First-principles data

zinc-blende AlAs [#216], Fe_{Al}, net charge: -1, number of unpaired electrons: 4 by HSE06 -> on-site force constant of Fe along the softest direction 7.9 eV/Å², intermediate principal value of the onsite force-constant tensor Φ_ii of the iron atom 7.9 eV/Å², maximum principal value of the onsite force-constant tensor Φ_ii of the iron atom 8.2 eV/Å²
4H-SiC, Fe_{Si}, 4H phase, neutral defect on the Si h site by PBEsol (remark: from a small supercell, whose images affect the defect strongly) -> on-site force constant of Fe along the softest direction 21.8 eV/Å², intermediate principal value of the onsite force-constant tensor Φ_ii of the iron atom 21.8 eV/Å², maximum principal value of the onsite force-constant tensor Φ_ii of the iron atom 22.2 eV/Å²
cubic diamond (C), Fe_{i}, defect charge -1, spin magnetic moment 1 μ_B by HSE06 (remark: rough, as its spin state depends on the k-points) -> on-site force constant of Fe along the softest direction 38.2 eV/Å², intermediate principal value of the onsite force-constant tensor Φ_ii of the iron atom 58.2 eV/Å², maximum principal value of the onsite force-constant tensor Φ_ii of the iron atom 81.5 eV/Å²
wurtzite AlN, Fe_{Al}, net charge: +1, number of unpaired electrons: 4 by PBEsol (remark: the force constants are rough; sensitive to a small gap between the defect's levels) -> on-site force constant of Fe along the softest direction 18.8 eV/Å², intermediate principal value of the onsite force-constant tensor Φ_ii of the iron atom 18.8 eV/Å², maximum principal value of the onsite force-constant tensor Φ_ii of the iron atom 21.3 eV/Å²
ZnInGaO4 [R3m], Fe on Zn's site, ordered model, charge +1, 5 unpaired electrons by PBEsol (remark: its small supercell probably lowers the symmetry) -> on-site force constant of Fe along the softest direction 16.1 eV/Å², intermediate principal value of the onsite force-constant tensor Φ_ii of the iron atom 17.2 eV/Å², maximum principal value of the onsite force-constant tensor Φ_ii of the iron atom 17.2 eV/Å²